Calculated properties

r²SCAN+rVV10 run on BiSn3Se6 in P21/m finished: DOS at the Fermi level = 0.17 per eV per atom
r²SCAN run on Nb3RhIr2 in P4/mmm finished: DOS at the Fermi level = 0.78 per eV per atom
r²SCAN run on CaRh4As3 in P4/mmm finished: DOS at the Fermi level = 0.40 per eV per atom
r²SCAN run on Hf2ZrIn in I4/mmm finished: DOS at the Fermi level = 0.87 per eV per atom